## Ru (P63/mmc), cleavage through a sheet of Cr on Ru sites in the (0001) plane, 3.95 Cr per nm² or 1 per 4 primitive cells of the plane, neutral cell, cut between atomic planes 2.13 Å apart
r2SCAN results
remark: this method missed its lab check; r2SCAN probably overstates the clean faces' magnetism
change in relaxed cleavage energy per chromium atom (energy of segregation from the crystal to the cleaved surface, negative means embrittlement): -0.23 eV
relative change in relaxed cleavage energy compared with the pristine crystal: -2.5 %